Compound & Space group & System & Method & Result \\
\hline
rhombohedral K3CO3F & R-3c & +1% biaxial strain in the (10-10) plane & HSE06@PBE & calculated minimum direct band gap 5.588 eV \\
Hf5C2N3 & I4/mmm & - & LAK & D(E) averaged from about 0.2 eV below to about 0.2 eV above EF 0.212 states/eV per atom \\